Nb4FeSi in P4/mcc; r²SCAN; electrons per atom (filled shells, Nb 4d) 4.3; band centre from the Fermi level (filled shells, Nb 4d) -2.04 eV; electrons per atom (filled shells, Fe 3d) 6.7; band centre from the Fermi level (filled shells, Fe 3d) -2.48 eV; electrons per atom (filled shells, Si 3p) 2.9; band centre from the Fermi level (filled shells, Si 3p) -3.77 eV
ordered Cs0.5Rb0.5CdSb in P-3m1; r2SCAN+rVV10; electrons per atom (filled shells, Cs 5p) 6.0; band centre from the valence band top (filled shells, Cs 5p) -9.34 eV; electrons per atom (filled shells, Rb 4p) 6.0; band centre from the valence band top (filled shells, Rb 4p) -11.75 eV; electrons per atom (filled shells, Cd 4d) 10; band centre from the valence band top (filled shells, Cd 4d) -8.93 eV
ordered Hg0.5Cd0.5Se in I-42d; r2SCAN+rVV10; electrons per atom (filled shells, Hg 5d) 10; band centre from the valence band top (filled shells, Hg 5d) -6.42 eV; electrons per atom (filled shells, Cd 4d) 10; band centre from the valence band top (filled shells, Cd 4d) -8.10 eV; electrons per atom (filled shells, Se 4p) 5.1; band centre from the valence band top (filled shells, Se 4p) -2.27 eV
In4Sb2S9 in P-3c1; r²SCAN; electrons per atom (filled shells, S 3p) 4.6; band centre from the valence band top (filled shells, S 3p) -2.85 eV
C5H11NO5 in Cc; r2SCAN+rVV10; electrons per atom (filled shells, C 2p) 2.5; band centre from the valence band top (filled shells, C 2p) -4.85 eV; electrons per atom (filled shells, H 1s) 0.6; band centre from the valence band top (filled shells, H 1s) -5.67 eV; electrons per atom (filled shells, O 2p) 4.8; band centre from the valence band top (filled shells, O 2p) -2.91 eV
EuCo9Si2 in I4_1/amd; r²SCAN; electrons per atom (filled shells, Si 3p) 3.1; band centre from the Fermi level (filled shells, Si 3p) -4.78 eV
CsUBS4 in P2_1/m; r²SCAN; electrons per atom (filled shells, S 3p) 4.5; band centre from the valence band top (filled shells, S 3p) -2.81 eV
CH8CuN2O5P2 in C2/c; r2SCAN+rVV10; electrons per atom (filled shells, C 2p) 1.6; band centre from the valence band top (filled shells, C 2p) -6.99 eV; electrons per atom (filled shells, P 3p) 1.9; band centre from the valence band top (filled shells, P 3p) -6.50 eV; electrons per atom (filled shells, O 2p) 5.0; band centre from the valence band top (filled shells, O 2p) -4.08 eV
Tl2Mn(SeO4)2·6H2O in P21/c; r2SCAN+U; electrons per atom (filled shells, Tl 6s) 2.0; band centre from the valence band top (filled shells, Tl 6s) -3.50 eV; electrons per atom (filled shells, Tl 6p) 0.4; band centre from the valence band top (filled shells, Tl 6p) -3.60 eV; electrons per atom (filled shells, Mn 3d) 5.2; band centre from the valence band top (filled shells, Mn 3d) -1.91 eV
TlHgScF6 in P312; r²SCAN; electrons per atom (filled shells, Sc 3d) 1.0; band centre from the valence band top (filled shells, Sc 3d) -3.39 eV; electrons per atom (filled shells, F 2p) 5.6; band centre from the valence band top (filled shells, F 2p) -2.76 eV
Ba2MnScO6 in Fm-3m; r2SCAN+U; electrons per atom (filled shells, Ba 5p) 5.9; band centre from the Fermi level (filled shells, Ba 5p) -10.00 eV; electrons per atom (filled shells, Mn 3d) 4.8; band centre from the Fermi level (filled shells, Mn 3d) -3.53 eV; electrons per atom (filled shells, Sc 3d) 1.3; band centre from the Fermi level (filled shells, Sc 3d) -2.43 eV
Y2Hf3Zn2 in R3m; r²SCAN; electrons per atom (filled shells, Y 4d) 2.4; band centre from the Fermi level (filled shells, Y 4d) -1.76 eV; electrons per atom (filled shells, Hf 5d) 3.2; band centre from the Fermi level (filled shells, Hf 5d) -1.60 eV; electrons per atom (filled shells, Zn 3d) 9.9; band centre from the Fermi level (filled shells, Zn 3d) -7.31 eV